According to r²SCAN+rVV10, the reaction Si-H + H2 → Si-H + H2 of one molecule with one Si-H bond in Si-rich a-SiN:H with 13 at.% H (Si52N56H16 model) (at one 1.49 Å bond picked for a low transition state, with the attacked Si bonded to 1 H, 2 N and 1 Si, and the leaving H to 1 Si, in the product) (remark: the glass is a bond-switching model) has a Si–H attack distance (target atom to the attacking atom of the molecule) of 1.49 Å.